First-principles data

Compound  Space group  System  Functional  Remark  Result
Li2Ga2Se3S  C2  -  r²SCAN  -  strong-absorption onset (α = 10 μm⁻¹) 3.527 eV; reflectance at 589 nm 18.51 %; index of refraction n for 589 nm light 2.510; absorption index k at 589 nm 0.000; index of refraction n for 193 nm light 2.346; absorption index k at 193 nm 1.712
YTi2Rh3  P4/mmm  -  r2SCAN+SOC  doubtful: it includes the strain energy of another functional's geometry  ΔH_f -0.8 eV/atom
CuHg2InS4  Pmn21  germanium dopant on an indium site (GeIn), 1 of 4 replaced  DFT-LDA  -  ΔE_sub 1.5 eV
Bi2Se3O10  C2/c  -  DFT-LDA  doubtful: it includes the strain energy of another functional's geometry  ΔH_f -1.0 eV/atom